Computed values

With PET-OMat-S (machine-learned potential), we obtain for InRu$_{4}$Ti [F$\bar{4}$3m, #216] a longitudinal speed of sound in a polycrystal of 5.205 km/s, a transverse speed of sound in a polycrystal of 2.111 km/s and an elastic Debye temperature of 283.1 K.
With r²SCAN, we obtain for AlFe$_{3}$SiGe [P4/nmm, #129] a volume of 11 Å³/atom.
With LDA, we obtain for Pt$_{2}$FeTa [I4/mmm, #139] (spins 120° spiral) a density of states within about 0.4 eV of the Fermi level of 0.778 states/eV per atom, a largest spin moment on one atom of 2.130 μB and an energy relative to the parallel start of 98.85 meV per Fe atom.
With HSE06, we obtain for IrYGe$_{2}$ [Cmcm, #63] (at 6 GPa) a computed band gap of 0.0 eV.
Calculations on rutile VO2 [P42/mnm] (-2.25% uniaxial strain along [110]) with PBEsol yield a density of states within about 0.2 eV of the Fermi level of 0.500 states/eV per atom, a spin polarisation near the Fermi level of 87.88 %, a largest spin moment on one atom of 0.879 μB, an energy relative to the unstrained cell of 7.487 meV/atom and a uniaxial stress, positive in tension of -11.31 GPa.
With HSE06, we obtain for GeSe [P6$_{3}$/mmc, #194] (remark: doubtful: it includes the strain energy of another functional's geometry) an energy relative to the Pmma structure of 146.1 meV/atom.
With PBEsol, we obtain for tetragonal V$_{2}$ZnO$_{4}$ (+3% biaxial strain in the (100) plane, other dimensions held) a mean distance to the nearest neighbour of 1.999 Å, a shortest distance from V to its first shell of neighbours of 2.019 Å and a longest distance from V to its first shell of neighbours of 2.061 Å.
Calculations on HfNi6Zn [P-6m2] with HSE06 yield a computed band gap of 0.0 eV.
Calculations on C$_{6}$H$_{6}$N$_{2}$O$_{2}$Te [P$\bar{1}$, #2] (at 0.5 GPa) with r2SCAN+D3(BJ) yield a volume of 11 Å³/atom.
Calculations on BaB$_{6}$ [Pm$\bar{3}$m, #221] with PBEsol yield a bulk modulus of 151 GPa.
With r²SCAN, we obtain for 1T-TiS$_{2}$ (+4.5% shear strain between [1-100] and [11-20]) a density of states within about 0.2 eV of the Fermi level of 0.081 states/eV per atom.
With EAM (force field), we obtain for W$_{13}$Ta$_{3}$ [Amm2, #38] (at 7.5 GPa) a volume of 16 Å³/atom.